Task: estimate the r2SCAN-D4/SMD//B3LYP-D4 with no outer waters result for the formation of [Au(NO₃)₂(H₂O)₂]⁺ from [Au(NO₃)(H₂O)₃]²⁺ and NO₃⁻ with release of H₂O in aqueous solution (ligand, in any protonation state: nitrate) (remark: the same calculation in ωB97M-V/SMD missed its lab check; the method's mean absolute error on like measurements is 10.1 log units).
Answer: log10 of the binding constant at 25 °C 11.8

Q: What does PBE0-D3(BJ)/SMD//B3LYP-D4 with 12 explicit outer waters give for the aqueous equilibrium [Mn(C2O4)(H2O)4] + C2O4²⁻ ⇌ [Mn(C2O4)2(H2O)2]²⁻ + 2 H2O (ligand, in any protonation state: oxalate) (remark: the same calculation in ωB97M-V/SMD missed its lab check; the method's mean absolute error on like measurements is 3.3 log units)?
A: The log10 of the binding constant at 25 °C is 3.3.